a single Ru adatom on Ru(0001) with In in a quarter of its top layer was studied in GGA-PBEsol (remark: not checked against measurements; the added element's arrangement is assumed), where its E$_{a}$ for hopping along the fast-diffusion direction equals 1.445 eV.
MoO2Cl2 adsorbed on a full inhibitor layer of ethanol (bound by EtOH + OH* → C2H5O* + H2O; 4.5 per nm²), less one molecule per cell, on hydroxylated monoclinic ZrO2(-111), with 4.5 bridging OH per nm² (1.33 nm² cell) was studied in rev-vdW-DF2//r2SCAN+rVV10 (remark: not checked against measurements; includes a rearrangement of the surface), where its molecular ΔE$_{ads}$ (negative for binding) equals -1.69 eV.
A Ga atom (neighbours O at 1.80, 1.81 and 1.87 Å; H at 1.65 Å; nearest metal Zn at 2.64 Å; 1.65 Å from the defect) at an O vacancy holding one H (charge +1; as H on metal; the missing O was bonded to 2 Ga and 2 Zn; nearest metals Ga at 1.9 Å, Zn at 2.1 Å, Zn at 2.5 Å, Ga at 3.0 Å and Zn at 3.1 Å) in amorphous In-Ga-Zn oxide (In:Ga:Zn = 1:3:6) was studied in HSE06 on r2SCAN geometries (remark: such values missed their lab check; a learned potential made the glass), where its ⁷¹Ga C_Q equals 16.2 MHz and its quadrupolar asymmetry parameter η$_{Q}$ equals 0.44.
Within r2SCAN+rVV10, polar Pca2₁ orthorhombic Hf$_{0.75}$Zr$_{0.25}$O$_{2}$ (zero stress, single Hf$_{24}$Zr$_{8}$O$_{64}$ SQS cell, homogeneous polarization switching with polar and spacer layers interchanged) (remark: not checked against measurements; another path to the same state is lower) is found to have a ferroelectric switching energy barrier of 94.6 meV per formula unit.